DFT results

| formula | space group | system | method | remark | result |
|---|---|---|---|---|---|
| tetragonal intermetallic Sc₃Co₂Ga | P4/mmm, No. 123 | (100)-layered antiferromagnetic order | DFT-r2SCAN | doubtful: it includes the strain energy of another functional's geometry | E − E(FM start) 82.69 meV per Co atom |
| cubic intermetallic HfPdFeGa | F-43m, No. 216 | - | MACE-MPA-0 (machine-learned potential) | not the ground state | E_form -0.44 eV atom⁻¹ |
| tetragonal SrCaF₄ (strontium calcium fluoride) | P4/mmm, No. 123 | - | DFT-HSE06 | - | calculated direct gap Eg,dir 9.002 eV |
| monoclinic C₆H₆BrN | P2₁/m, No. 11 | - | r2SCAN+D3(BJ) | doubtful | hole conductivity effective mass (directional harmonic mean) 5.312 mₑ |